DFT results

- cassiterite (SnO2), Au(Sn) defect, substitution level 1/8: DFT (LDA) (remark: doubtful) net magnetic moment of the simulation cell (spin only) 0.469 μ_B, largest local magnetic moment (spin contribution) 0.185 μ_B
- Ag2CdGeS4 (space group Pmn21), P substituting for S (site 1 of 3), 1 in 16: DFT-PBEsol (remark: doubtful: the moment doesn't fit the electron count, so bands are partly filled on this k-mesh) net magnetic moment of the simulation cell (spin only) 0.852 μ_B, largest local magnetic moment (spin contribution) 0.204 μ_B
- tetragonal Sr2Ru2O7 (space group I4_1/amd), N(O) defect (next to 4 Sr), substitution level 1/28: DFT-HSE06 (remark: doubtful) net magnetic moment of the simulation cell (spin only) 25 μ_B
- orthorhombic ZnP2O4H4 (space group Pmma), neutral V(Zn) defect, supercell size: 44 atoms: rVV10 net magnetic moment of the simulation cell (spin only) 2 μ_B, largest local magnetic moment (spin contribution) 0.239 μ_B